Crystal	Space group	System	Theory	Remark	Surface energy [J/m2]
CaAg2SiSe4	I222	(100) surface, 3.5 Å film	r2SCAN	-	0.24
Sc5PdGa4 intermetallic	P4/mmm	(110) surface plane, 9.4 Å film	WC	doubtful: it includes the strain energy of another functional's geometry	1.42
Au2Al intermetallic	Pnma	(001) surface plane, 8.9 Å film	r²SCAN+SOC	doubtful: it includes the strain energy of another functional's geometry	1.12
sodium lithium zinc selenide NaLiZnSe2	C2/m	(010) surface plane, 8.1 Å film	r2SCAN	-	0.50
Zr8CN2	C2/m	(010) surface, 7.7 Å film	r2SCAN	-	1.92
niobium chromium nitride NbCrN	P4/nmm	(110) surface plane, 4.2 Å film	HSE06	doubtful: it includes the strain energy of another functional's geometry	2.26
PtPd6Au2 intermetallic	C2/m	(100) surface plane, 16.7 Å film	BEEF-vdW	doubtful: it includes the strain energy of another functional's geometry	1.37
BCaN3Sr2(110)	P4/mmm	13.0 Å film	PBEsol	-	0.52
potassium silver gold sulfide K2AgAuS2	C2/m	(010) surface plane, 9.5 Å film	PET-OMat-S+D3(BJ) (machine-learned potential)	-	0.33
cesium ruthenium oxide Cs4RuO4	C2/m	(010) surface plane, 9.9 Å film	r2SCAN	-	0.46
lithium yttrium tetrafluoride(001)	I41/a	5.3 Å film	vdW-DF-cx	doubtful: it includes the strain energy of another functional's geometry	0.82
rubidium calcium antimonide RbCaSb	P4/nmm	(100) surface plane, 16.0 Å film	HSE06	-	0.43